Calculations on YScIn2N4 (R-3m) with DFT (PBEsol) (remark: without LO-TO splitting) yield an ω_max(Γ) of 578 cm⁻¹.
With PET-OMat-S (machine-learned potential), we obtain for Si₃C₂Ge (#20) (remark: without LO-TO splitting) an ω_max(Γ) of 710 cm⁻¹.
With DFT (LDA), we obtain for Sn₃S₂Se₄ (#12) (remark: without LO-TO splitting) an ω_max(Γ) of 294 cm⁻¹.
With MACE-MPA-0 (machine-learned potential), we obtain for TiVO₄ (#113) (remark: without LO-TO splitting) an ω_max(Γ) of 717 cm⁻¹.
Calculations on Pd₄Au₃Ag₂In₃ (#44) with MACE-MPA-0 (machine-learned potential) (remark: without LO-TO splitting) yield an ω_max(Γ) of 151 cm⁻¹.
Calculations on AgInBi (Imm2) with DFT (PBEsol) (remark: without LO-TO splitting) yield an ω_max(Γ) of 102 cm⁻¹.
Calculations on Ti₂ZnSi (#47) with PET-MAD-S 1.6 (machine-learned potential) (remark: without LO-TO splitting) yield an ω_max(Γ) of 333 cm⁻¹.
Calculations on Co₃Pd (#44) with MEAM (force field) (remark: without LO-TO splitting) yield an ω_max(Γ) of 327 cm⁻¹.
With DFT (PBEsol), we obtain for HfTi₂N₃ (#139) (remark: without LO-TO splitting) an ω_max(Γ) of 621 cm⁻¹.
With PBEsol+D3, we obtain for ZnGeBr₆ (#146) (remark: without LO-TO splitting) an ω_max(Γ) of 242 cm⁻¹.
Calculations on Zr₄CoAu (#97) with DFT (PBE) (remark: without LO-TO splitting) yield an ω_max(Γ) of 204 cm⁻¹.
Calculations on MgAg (#166) with DFT (PBEsol) (remark: without LO-TO splitting) yield an ω_max(Γ) of 232 cm⁻¹.
Calculations on NaScHgCd (#99) with DFT (PBEsol) (remark: without LO-TO splitting) yield an ω_max(Γ) of 176 cm⁻¹.
Calculations on CsRbCu₂O₄ (#38) with SevenNet-0 (machine-learned potential) (remark: without LO-TO splitting) yield an ω_max(Γ) of 585 cm⁻¹.
With DFT (PBEsol), we obtain for YNbN2S (P-6m2) (remark: without LO-TO splitting) an ω_max(Γ) of 796 cm⁻¹.
Calculations on Na₄MgTe₂Cl₂ (#139) with DFT (PBE) (remark: without LO-TO splitting) yield an ω_max(Γ) of 284 cm⁻¹.